Simulation summary

We ran r2SCAN meta-GGA on TaPt2 (Cmcm) and found that its single-axis rms displacement u_rms (Ta, 298 K) is 0.061 Å and its single-axis rms displacement u_rms (Pt, 298 K) is 0.075 Å.
When the Cl 2p core level of cubic Cu3B7O13Cl (reference: BiOCl, in space group 129) is calculated with r2SCAN meta-GGA, the binding energy E_B (E_VBM = 0) is 195.40 eV, the shift in binding energy is -0.10 eV, the initial-state term of the binding energy shift ΔE_B is -0.48 eV and the final-state screening contribution to the chemical shift is 0.38 eV.
We ran r2SCAN meta-GGA on BaSrGa2Si2 (#164) and found that its Drude plasma frequency is 3.6 eV, its Fermi velocity v_F (rms) is 0.58 ×10⁶ m/s, its spin-summed density of states at the Fermi energy is 0.37 per eV per atom, its electron–phonon coupling constant λ is 1.55, its λ_tr is 1.43 and its phonon energy at 50% of the integrated transport EPC strength λ_tr is 4.8 meV.
When holes in the valence band of SrPd3O4 (#223) is calculated with r²SCAN + SOC (remark: The undoped crystal's own electrons and holes change the coefficient by 10 μV/K or more up to 10²⁰ per cm³ at 300 K, up to 10²¹ at 600 K and up to 10²¹ at 900 K, and the second set's often at heavier doping and lower temperature too. Those values, of which some even have their sign reversed, hang on the overlap, and on giving electrons and holes the same relaxation time. r2SCAN can close a real gap), the (S²σ/τ)_max at T = 300 K is 18 ×10¹⁰ W/(m K² s), the (S²σ/τ)_max at T = 600 K is 30 ×10¹⁰ W/(m K² s) and the (S²σ/τ)_max at T = 900 K is 27 ×10¹⁰ W/(m K² s).